Compound; Space group; System; Method; Result
MgLa2Y; I-4m2; neutral Mg-on-La antisite (site 2 of 2), 36-atom cell; DFT (r2SCAN); N(E) within ~0.4 eV of EF 1.412 states/eV per atom
Fe6B2Si; Immm, No. 71; -; HSEsol; "N(E) within ~0.4 eV of EF 0.310 states/eV per atom; spin polarisation near the Fermi level -31.82 %; largest atomic spin magnetic moment 2.905 μB"
TaW3S4Se4; Pmm2, No. 25; neutral Se_S (next to 1 Ta and 2 W), 24-atom cell; MS0; N(E) within ~0.4 eV of EF 0.266 states/eV per atom
Pt13Ag3; P-6m2; Ni substituting for Pt (next to 2 Ag and 10 Pt), 1 in 26; DFT-PBEsol; "N(E) within ~0.4 eV of EF 1.119 states/eV per atom; spin polarisation near the Fermi level -4.08 %; largest atomic spin magnetic moment 0.655 μB"